Calculated properties

4H-silicon carbide, C(Si)–Cl(C) complex, 4H polytype, charge 0, Cs symmetry, atom: the defect's C, with 3 C as neighbours / RPBE at r²SCAN's lattice / single-atom (Einstein) wavenumber (stiffest axis, with all other atoms held): 767 cm-1
monoclinic hafnium oxide, S(O)–Zr(Hf) complex, charge -1, spin 1/2, on the O site with 3 Hf at a mean 2.08 Å, about C1 symmetry, nucleus: Zr with 6 O at 2.18 to 2.28 Å and 1 S at 2.40 Å, part of the defect and with the most spin / PBEsol on HSE06 geometries (remark: not checked against measurements) / quadrupole coupling eQVzz/h of ⁹¹Zr: 23.9 MHz